trinickel aluminide (Ni3Al) (Pm-3m, #221), interstitial P atom, most stable position, P coordination: 6 Ni by r2SCAN (remark: run without spin, though r2SCAN would give the crystal moments) => partial charge on phosphorus from Bader analysis -0.11 e, V_Bader(P) 10.7 Å3